{"compound": "gaseous ReBr5⁺", "system": "doublet, cation of: rhenium pentabromide", "method": "ωB97X-D3(BJ)", "Hirshfeld charge on Re [e]": 0.41, "min. signed Hirshfeld charge on one Br atom [e]": 0.09, "most positive stockholder (Hirshfeld) charge of any Br atom [e]": 0.24, "Re Hirshfeld spin population": 0.78, "lowest integrated spin density on a single Br atom (Hirshfeld partitioning)": -0.01, "maximum Hirshfeld net spin (α − β) at any one bromine centre": 0.06}